Calculations on Ga on Al's site next to Hf on Al's site in α-Al2O3 in R-3c (charge 0, spin 1/2, about C3 symmetry, nucleus: Al with 6 O at 1.84 to 1.99 Å, 3.37 Å from the atom with the most spin, mean of 3 alike) with PBEsol on HSE06 geometries (remark: this charge is never the stable one) yield a quadrupole coupling constant CQ(²⁷Al) of -2.96 MHz and a Voronoi atomic spin population ρ of 0.002 electrons.
With r2SCAN on HSE06 geometries, we obtain for the complex formed by O replacing C and Ti replacing Si (O_C–Ti_Si) in 4H-silicon carbide (4H polytype, charge +1, spin 1/2, on the hexagonal site of C and the quasi-cubic site of Si, about Cs symmetry, nucleus: Ti with 3 C at 2.00 to 2.14 Å and 1 O at 2.13 Å, part of the defect and with the most spin) (remark: transition-metal guests' couplings missed their lab check; much of the isotropic part may be the PAW potential's error; the orbital term is left out, and may be large; in a test radical the isotropic part was over 25% off the all-electron value) an A_iso(⁴⁷Ti) of 19.3 MHz.